Simulation summary

LC-ωPBE-D3(BJ)/SMD//B3LYP-D4 gives the aqueous etch step in which HF and H3O⁺ together break the Si-O bond of the Ga-silicate cluster Si(OH)3-OGa(OH)2(H2O) (reactants plus 3 explicit H2O, preformed etchant complex conc. 1 M, associative mechanism) (remark: this method missed its lab check; the change with temperature is unreliable; the metal has fewer neighbors than in many solids, so may react far more easily than its film; the metal may hold too few waters; forms with a further bridge, which can be much lower, were left out) a log10 of the Eyring rate per bond in s⁻¹ (80 °C, 1 mol/L of preassociated etchant) of 4.4.

r²SCAN-D4/SMD//B3LYP-D4 predicts that Ge–O bond cleavage in Ge(OH)3-OGe(OH)3 (GeO2 cluster model) by two HF molecules in aqueous solution (reactants plus 3 explicit H2O, preformed etchant complex conc. 1 M, associative mechanism) (remark: this method missed its lab check; the change with temperature is unreliable) has a log10 of the Eyring rate per bond in s⁻¹ (80 °C, 1 mol/L of preassociated etchant) of 7.9.

DLPNO-CCSD(T)/CBS//B3LYP-D4 plus ωB97M-V/SMD solvation gives the Si–N scission of a water-solvated silicon nitride cluster (SiF3-NH2) by HF in combination with the H3O⁺ cation (reactants plus 3 explicit H2O, preformed etchant complex conc. 1 M, associative mechanism) (remark: this method missed its lab check; the change with temperature is unreliable; ωB97M-V's Si-N barriers are far below those from measured etch rates) a log10 of the Eyring rate per bond in s⁻¹ (80 °C, 1 mol/L of preassociated etchant) of 2.2.

DLPNO-CCSD(T)/CBS//B3LYP-D4 plus ωB97M-V/SMD solvation predicts that the oxidation of the Si-Si bond in the silicon cluster model SiH(SiH3)2-SiH3 by H2O2 in aqueous solution (3 extra explicit H2O, [etchant] = 1 M, multistep oxidation pathway) (remark: this method missed its lab check; the change with temperature is unreliable) has a log10 of the Eyring rate per bond in s⁻¹ (80 °C, 1 mol/L of etchant) of -9.1.

PBE0-D3(BJ)/SMD//B3LYP-D4 predicts that the aqueous oxidation of the Ge-Si bond of GeH(SiH3)2-SiH3 (a cluster model of SiGe) by H2O2 (3 further explicit waters, etchant at 1 mol/L, one-step oxidation) (remark: this method missed its lab check; the change with temperature is unreliable; ωB97M-V's barriers for Ge and SiGe are far above those from measured etch rates) has a log10 of the Eyring rate per bond in s⁻¹ (80 °C, 1 mol/L of etchant) of -5.7.

DLPNO-CCSD(T)/CBS//B3LYP-D4 plus ωB97M-V/SMD solvation gives the aqueous cleavage of the Si-C bond of Si(OH)3-C≡CH (a cluster model of a low-k film, as made or after a plasma) by HF2⁻ (3 further explicit waters, etchant at 1 mol/L, associative path) (remark: this method missed its lab check; the change with temperature is unreliable; B3LYP-D4 and ωB97M-V disagree, so the saddle may be misplaced) a log10 of the Eyring rate per bond in s⁻¹ (80 °C, 1 mol/L of etchant) of 2.3.

r²SCAN-D4/SMD//B3LYP-D4 predicts that the aqueous cleavage of the Si-N bond of Si(NH2)-NH at a corner of the cage Si4(NH)6, whose other corners bear H (a cluster model of silicon nitride) by water (helped by H3PO4) (3 further explicit waters, etchant at 1 mol/L, associative path) (remark: this method missed its lab check; the change with temperature is unreliable; ωB97M-V's Si-N barriers are far below those from measured etch rates) has a log10 of the Eyring rate per bond in s⁻¹ (80 °C, 1 mol/L of etchant) of 10.2 and a log10 of the Eyring rate per bond in s⁻¹ (160 °C, 1 mol/L of etchant) of 8.7.

PBE0-D3(BJ)/SMD//B3LYP-D4 gives the aqueous cleavage of the Ga-O bond of Ga(OH)2(H2O)-OGa(OH)2(H2O) (a cluster model of Ga2O3) by HF2⁻ (3 further explicit waters, etchant at 1 mol/L, a path on which the metal first binds the new group) (remark: this method missed its lab check; the change with temperature is unreliable; rough, as its top isn't a saddle; the metal has fewer neighbors than in many solids, so may react far more easily than its film; the metal may hold too few waters; ωB97M-V's barriers on metals are below measured ones; forms with a further bridge, which can be much lower, were left out) a log10 of the Eyring rate per bond in s⁻¹ (80 °C, 1 mol/L of etchant) of 9.6.

PBE0-D3(BJ)/SMD//B3LYP-D4 predicts that the wet-etch step in which aqueous F⁻ breaks the Ge-O bond of Ge(OH)2F-OSiH3 (cluster model for SiGe oxide) (3 additional explicit water molecules, 1 M etchant, associative mechanism) (remark: this method missed its lab check; the change with temperature is unreliable) has a log10 of the Eyring rate per bond in s⁻¹ (80 °C, 1 mol/L of etchant) of 4.6.

ωB97M-V/C-PCM//B3LYP-D4 predicts that water-induced rupture of the Ge–Ge bond in the model germanium cluster Ge(GeH3)(OH)2-GeH3 with the aid of H3PO4 in aqueous medium (extra explicit H2O: 3, etchant: 1 mol/L, pathway: direct, no adduct) (remark: this method missed its lab check; the change with temperature is unreliable; ωB97M-V's barriers for Ge and SiGe are far above those from measured etch rates) has a log10 of the Eyring rate per bond in s⁻¹ (80 °C, 1 mol/L of etchant) of -11.4 and a log10 of the Eyring rate per bond in s⁻¹ (160 °C, 1 mol/L of etchant) of -8.9.

LC-ωPBE-D3(BJ)/SMD//B3LYP-D4 predicts that Si–N bond cleavage in SiH2(NH2)–NHSiH3 (cluster model of H-rich nitride or polysilazane) by H3PO4 in aqueous solution (3 additional explicit water molecules, 1 M etchant, associative mechanism) (remark: this method missed its lab check; the change with temperature is unreliable; probably overstates the barrier, as another protonated group would leave first; ωB97M-V's Si-N barriers are far below those from measured etch rates) has a log10 of the Eyring rate per bond in s⁻¹ (80 °C, 1 mol/L of etchant) of 7.9 and a log10 of the Eyring rate per bond in s⁻¹ (160 °C, 1 mol/L of etchant) of 8.8.

PBE0-D3(BJ)/SMD//B3LYP-D4 predicts that the [B(OH)2F-F]⁻ + OH⁻ reaction (B–F bond cleavage, aqueous) (dissociative reaction path, 1 M etchant, 3 added explicit waters) (remark: this method missed its lab check; the change with temperature is unreliable; continuum solvation is poor at so high a charge) has a log10 of the Eyring rate per bond in s⁻¹ (80 °C, 1 mol/L of etchant) of 0.1.

PBE0-D3(BJ)/SMD//B3LYP-D4 predicts that the aqueous cleavage of the Ge-Cl bond of Ge(OH)3-Cl by HF (3 further explicit waters, etchant at 1 mol/L, associative path) (remark: this method missed its lab check; the change with temperature is unreliable) has a log10 of the Eyring rate per bond in s⁻¹ (80 °C, 1 mol/L of etchant) of 6.2.

r²SCAN-D4/SMD//B3LYP-D4 predicts that H3PO4-mediated aqueous Si–N bond hydrolysis in the Si(OSiH3)2(NH2)-NHSiH3 cluster model of SiO_xN_y (3 additional explicit water molecules, 1 M etchant, associative mechanism) (remark: this method missed its lab check; the change with temperature is unreliable; probably overstates the barrier, as another protonated group would leave first; ωB97M-V's Si-N barriers are far below those from measured etch rates) has a log10 of the Eyring rate per bond in s⁻¹ (80 °C, 1 mol/L of etchant) of 7.5 and a log10 of the Eyring rate per bond in s⁻¹ (160 °C, 1 mol/L of etchant) of 7.6.

LC-ωPBE-D3(BJ)/SMD//B3LYP-D4 predicts that HF attack on cluster-modeled low-k organosilicate (Si(CH3)(OH)2-OH) in water with Si-O bond rupture (3 additional explicit water molecules, 1 M etchant, associative mechanism) (remark: this method missed its lab check; the change with temperature is unreliable) has a log10 of the Eyring rate per bond in s⁻¹ (80 °C, 1 mol/L of etchant) of -0.3.

r²SCAN-D4/SMD//B3LYP-D4 gives the aqueous cleavage of the Ge-O bond of Ge(OH)3-OH by H2O2 (keeping its O-O bond) (3 additional explicit water molecules, 1 M etchant, associative mechanism) (remark: this method missed its lab check; the change with temperature is unreliable) a log10 of the Eyring rate per bond in s⁻¹ (80 °C, 1 mol/L of etchant) of 4.7.

r²SCAN-D4/SMD//B3LYP-D4 gives the aqueous cleavage of the Si-O bond of Si(OPO(OH)2)(OSiH3)2-OSiH3 (a cluster model of SiO2) by F⁻ (3 further explicit waters, etchant at 1 mol/L, associative path) (remark: this method missed its lab check; the change with temperature is unreliable) a log10 of the Eyring rate per bond in s⁻¹ (80 °C, 1 mol/L of etchant) of 9.7.

DLPNO-CCSD(T)/CBS//B3LYP-D4 plus ωB97M-V/SMD solvation gives the aqueous cleavage of the Si-Si bond of Si(SiH3)(PH2)(OH)-SiH3 (a cluster model of silicon with phosphorus) by HF2⁻ (3 additional explicit water molecules, 1 M etchant, associative mechanism) (remark: this method missed its lab check; the change with temperature is unreliable) a log10 of the Eyring rate per bond in s⁻¹ (80 °C, 1 mol/L of etchant) of -0.6.

ωB97M-V/C-PCM//B3LYP-D4 predicts that the aqueous cleavage of the Sn-O bond of Sn(OH)3-OSn(OH)3 (a cluster model of SnO2) by water (no further explicit waters, etchant at 1 mol/L, hydrolysis) (remark: this method missed its lab check; the change with temperature is unreliable; the metal has fewer neighbors than in many solids, so may react far more easily than its film; the metal may hold too few waters; ωB97M-V's barriers on metals are below measured ones; forms with a further bridge, which can be much lower, were left out) has a log10 of the Eyring rate per bond in s⁻¹ (80 °C, in pure water) of 5.9 and a log10 of the Eyring rate per bond in s⁻¹ (160 °C, in pure water) of 7.1.

PBE0-D3(BJ)/SMD//B3LYP-D4 gives the wet-etch step in which aqueous HF2⁻ breaks the Si-O bond of SiH2(OSiH3)-OSiH3 (a cluster representing HSQ) (3 additional explicit water molecules, 1 M etchant, associative mechanism) (remark: this method missed its lab check; the change with temperature is unreliable) a log10 of the Eyring rate per bond in s⁻¹ (80 °C, 1 mol/L of etchant) of 3.8.

r²SCAN-D4/SMD//B3LYP-D4 predicts that the hydrolysis of the Si-Si bond in Si(SiH3)(OH)F-SiH3 (a cluster model of silicon) in aqueous solution (in neat water with 3 additional explicit waters, associative route) (remark: this method missed its lab check; the change with temperature is unreliable) has a log10 of the Eyring rate per bond in s⁻¹ (80 °C, in pure water) of 0.7 and a log10 of the Eyring rate per bond in s⁻¹ (160 °C, in pure water) of 1.4.

r²SCAN-D4/SMD//B3LYP-D4 gives oxidative attack of HO2⁻ on the Ge–H bond of the germanium model cluster Ge(GeH3)2(OH)-H in water (extra explicit H2O: 3, etchant: 1 mol/L, mechanism: one-step oxidation) (remark: this method missed its lab check; the change with temperature is unreliable; B3LYP-D4 and ωB97M-V disagree, so the saddle may be misplaced; ωB97M-V's barriers for Ge and SiGe are far above those from measured etch rates) a log10 of the Eyring rate per bond in s⁻¹ (80 °C, 1 mol/L of etchant) of 2.1.

ωB97M-V/C-PCM//B3LYP-D4 gives the aqueous cleavage of the Si-Si bond of Si(AsH2)(SiH3)(OH)-SiH3 (a cluster model of silicon with arsenic) by F⁻ (3 additional explicit water molecules, 1 M etchant, associative mechanism) (remark: this method missed its lab check; the change with temperature is unreliable) a log10 of the Eyring rate per bond in s⁻¹ (80 °C, 1 mol/L of etchant) of 2.8.

LC-ωPBE-D3(BJ)/SMD//B3LYP-D4 predicts that OH⁻-mediated In–O bond cleavage in the In(OH)2(H2O)-OSi(OH)3 cluster model of indium silicate in aqueous solution (extra explicit H2O: 3, etchant: 1 mol/L, reaction type: hydrolysis) (remark: this method missed its lab check; the change with temperature is unreliable; the metal has fewer neighbors than in many solids, so may react far more easily than its film; the metal may hold too few waters; ωB97M-V's barriers on metals are below measured ones; forms with a further bridge, which can be much lower, were left out) has a log10 of the Eyring rate per bond in s⁻¹ (80 °C, 1 mol/L of etchant) of 9.8.